First-principles data

Na2AlGaTe4 (space group Pc) by GGA-PBEsol => formation energy -0.58 eV atom⁻¹
Zr₃GeP (space group No. 2) by r2SCAN+rVV10 => calculated band gap E_g 0.00 eV
VTlN₂ (space group No. 227) by GGA-PBEsol (remark: without LO-TO splitting) => highest-frequency Γ mode without LO–TO splitting 1090 1/cm
Ir5Ga3 (space group Cmmm), on the lattice of Co5Ga3 by GGA-PBEsol => calculated band gap E_g 0.00 eV
C₆H₅IN₂ (space group No. 2) by rVV10 (remark: without LO-TO splitting) => highest-frequency Γ mode without LO–TO splitting 3142 1/cm
Al₂AgCo₆ (space group No. 69) by PET-OMat-S (machine-learned potential) => wavenumber of the lowest-lying optical phonon at the Brillouin zone centre (negative if imaginary) 121.4 1/cm
Ir₂ScHf (space group No. 123) by r²SCAN => density of states within about 0.4 eV of the Fermi energy 0.673 states/eV per atom, relative energy E_rel (reference: Fm3̄m ordering) 5.083 meV atom⁻¹
Mn₆V₅Si (space group No. 65) by GGA-PBEsol => density of states within about 0.4 eV of the Fermi energy 0.611 states/eV per atom, near-E_F spin polarization -13.52 %, highest spin moment of any atom 0.248 Bohr magnetons